Calculated properties

DFT (LDA) gives a sheet of gallium(II) selenide an E_vac − E_CBM of 4.04 eV.
hybrid DFT (HSE06) predicts that a (11-20) slab of ordered Ga0.5Al0.5As0.5Sb0.5 in P3m1 (t_film = 6.3 Å) has a calculated E_gap of 1.10 eV.
HSE03 predicts that AlSc4N5 in R-3m has a calculated largest Eg near the Fermi energy of 0.969 eV and a calculated ε(lowest unoccupied) − ε(highest occupied) of 0.969 eV.
DFT (PBEsol) gives a (001) slab of Mg2AgSn2 in I4_1/amd (t_film = 5.2 Å) a surface energy of 0.71 J/m2.